First-principles data

| compound | system | theory | remark | result |
|---|---|---|---|---|
| [Ca(SO<sub>4</sub>)(H<sub>2</sub>O)<sub>5</sub>]⁰(aq) | distorted pentagonal bipyramidal, singlet, ligand bound by 2 sulfuryl O; ligand, in any protonation state: sulfate | ωB97M-V/SMD//B3LYP-D4 with no outer waters | - | HOMO energy -9.798 eV; LUMO energy (may be a diffuse state) 0.437 eV; gas-to-solution transfer energy (continuum solvent model) -356.2 kJ/mol; magnitude of the dipole moment 27.58 D |
| aqueous [Cr(C3H4N2)(H2O)5]³⁺ | octahedral, quartet, ligand bound by 1 ring N, protonated at ring N; ligand, in any protonation state: imidazole | ωB97M-V/SMD//B3LYP-D4 with no outer waters | - | HOMO energy -9.675 eV; LUMO energy (may be a diffuse state) -0.396 eV; gas-to-solution transfer energy (continuum solvent model) -1801.1 kJ/mol; electric dipole moment with respect to the center of mass 10.91 D |
| aqueous [CrO<sub>2</sub>F<sub>2</sub>(OH)]⁻ ion | trigonal bipyramidal, S = 0 | ωB97M-V/SMD//B3LYP-D4 with no outer waters | - | HOMO energy -11.210 eV; LUMO energy (may be a diffuse state) -1.678 eV; gas-to-solution transfer energy (continuum solvent model) -234.4 kJ/mol; electric dipole moment with respect to the center of mass 1.41 D |
| [Cu(C<sub>2</sub>H<sub>7</sub>NO)(OH)]⁰(aq) | linear, singlet, ligand bound by 1 amine N, protonated at alcohol O; ligand, in any protonation state: ethanolamine | ωB97M-V/SMD//B3LYP-D4 with no outer waters | - | HOMO energy -8.800 eV; LUMO energy (may be a diffuse state) 0.841 eV; gas-to-solution transfer energy (continuum solvent model) -103.9 kJ/mol; magnitude of the dipole moment 8.94 D |
| [Ti(C<sub>10</sub>H<sub>12</sub>N<sub>2</sub>O<sub>8</sub>)(H<sub>2</sub>O)]⁰(aq) | distorted pentagonal bipyramidal, singlet, ligand bound by 2 amine N and 4 carboxyl O; ligand, in any protonation state: ethylenediaminetetraacetate | ωB97M-V/SMD//B3LYP-D4 with no outer waters | - | HOMO energy -10.547 eV; LUMO energy (may be a diffuse state) -0.609 eV; gas-to-solution transfer energy (continuum solvent model) -186.5 kJ/mol; magnitude of the dipole moment 9.60 D |
| [Sn(H<sub>2</sub>O)<sub>5</sub>]²⁺(aq) | roughly square pyramidal, singlet | ωB97M-V/SMD//B3LYP-D4 with no outer waters | - | HOMO energy -10.221 eV; LUMO energy (may be a diffuse state) 0.489 eV; gas-to-solution transfer energy (continuum solvent model) -917.5 kJ/mol; electric dipole moment with respect to the center of mass 5.11 D |
| aqueous [Hf(C<sub>6</sub>H<sub>5</sub>O<sub>7</sub>)(OH)<sub>3</sub>]²⁻ ion | distorted octahedral, singlet, ligand bound by 1 alcohol OH and 2 carboxyl O, protonated at coordinated alcohol O; ligand, in any protonation state: citrate | ωB97M-V/SMD//B3LYP-D4 with no outer waters | - | HOMO energy -9.700 eV; LUMO energy (may be a diffuse state) 0.845 eV; gas-to-solution transfer energy (continuum solvent model) -733.8 kJ/mol; electric dipole moment with respect to the center of mass 8.72 D |
| [Al(SO<sub>4</sub>)(H<sub>2</sub>O)<sub>5</sub>]+ in aqueous media | octahedral, singlet, ligand bound by 1 sulfuryl O; ligand, in any protonation state: sulfate | ωB97M-V/SMD//B3LYP-D4 with no outer waters | - | HOMO energy -10.310 eV; LUMO energy (may be a diffuse state) 0.348 eV; gas-to-solution transfer energy (continuum solvent model) -612.3 kJ/mol; electric dipole moment with respect to the center of mass 31.59 D |
| aqueous [CoCl5(OH)]³⁻ | octahedral, singlet | ωB97M-V/SMD//B3LYP-D4 with no outer waters | a closed shell was kept, though an open one is lower | HOMO energy -8.431 eV; LUMO energy (may be a diffuse state) 0.045 eV; gas-to-solution transfer energy (continuum solvent model) -1573.4 kJ/mol; electric dipole moment with respect to the center of mass 1.81 D |
| [Sb(NH<sub>2</sub>OH)(OH)<sub>3</sub>]⁰(aq) | seesaw, singlet, ligand bound by 1 amine N, protonated at O on N; ligand, in any protonation state: hydroxylamine | ωB97M-V/SMD//B3LYP-D4 with no outer waters | - | HOMO energy -9.360 eV; LUMO energy (may be a diffuse state) 0.916 eV; gas-to-solution transfer energy (continuum solvent model) -82.7 kJ/mol; magnitude of the dipole moment 5.22 D |
| aqueous [Co(SO<sub>4</sub>)<sub>2</sub>(H<sub>2</sub>O)<sub>4</sub>]²⁻ ion | octahedral, quartet, ligand bound by 2 sulfuryl O; ligand, in any protonation state: sulfate | ωB97M-V/SMD//B3LYP-D4 with no outer waters | - | HOMO energy -9.560 eV; LUMO energy (may be a diffuse state) 0.728 eV; gas-to-solution transfer energy (continuum solvent model) -837.8 kJ/mol; electric dipole moment with respect to the center of mass 16.69 D |
| aqueous [Ti(PO<sub>4</sub>)(OH)<sub>3</sub>(H<sub>2</sub>O)]²⁻ ion | distorted octahedral, singlet, ligand bound by 2 phosphoryl O; ligand, in any protonation state: phosphate | ωB97M-V/SMD//B3LYP-D4 with no outer waters | - | HOMO energy -9.478 eV; LUMO energy (may be a diffuse state) 0.842 eV; gas-to-solution transfer energy (continuum solvent model) -881.9 kJ/mol; electric dipole moment with respect to the center of mass 9.51 D |